Simulation summary

| formula | space group | functional | result |
|---|---|---|---|
| Sc2CrRh5B2 (scandium chromium rhodium boride) | P4/mbm, No. 127 | r2SCAN | elastic stiffness constant C11 296 GPa; elastic stiffness constant C12 142 GPa; elastic stiffness constant C13 157 GPa; elastic stiffness constant C33 291 GPa; elastic stiffness constant C44 93.7 GPa; elastic stiffness constant C66 99.4 GPa |
| Ti3NiRu2 | P4/mmm | r2SCAN | elastic stiffness constant C11 370 GPa; elastic stiffness constant C12 128 GPa; elastic stiffness constant C13 131 GPa; elastic stiffness constant C33 326 GPa; elastic stiffness constant C44 85.6 GPa; elastic stiffness constant C66 82.7 GPa |
| CaCuSb (calcium copper antimonide) | P63/mmc, No. 194 | r2SCAN | elastic stiffness constant C11 148 GPa; elastic stiffness constant C12 47.4 GPa; elastic stiffness constant C13 25.8 GPa; elastic stiffness constant C33 70.7 GPa; elastic stiffness constant C44 31.3 GPa |
| Nb2RhS6 (niobium rhodium sulfide) | C2/m, No. 12 | r2SCAN+rVV10 | elastic stiffness constant C46 -0.6 GPa |
| SrPt4In intermetallic | F-43m, No. 216 | r2SCAN | elastic stiffness constant C11 197 GPa; elastic stiffness constant C12 122 GPa; elastic stiffness constant C44 52.3 GPa |
| N1 Tb3 Te3 | P21/c, No. 14 | r2SCAN+rVV10 | elastic stiffness constant C46 -7.1 GPa |
| C1 Ge3 Mo5 | P63/mcm, No. 193 | r2SCAN | elastic stiffness constant C11 369 GPa; elastic stiffness constant C12 181 GPa; elastic stiffness constant C13 148 GPa; elastic stiffness constant C33 349 GPa; elastic stiffness constant C44 97.2 GPa |
| Br7 Fe1 Se1 | Pc, No. 7 | r2SCAN+U+rVV10 | elastic stiffness constant C11 21.3 GPa; elastic stiffness constant C12 6.1 GPa; elastic stiffness constant C13 7.5 GPa; elastic stiffness constant C22 21.7 GPa; elastic stiffness constant C23 10.1 GPa; elastic stiffness constant C33 12.8 GPa |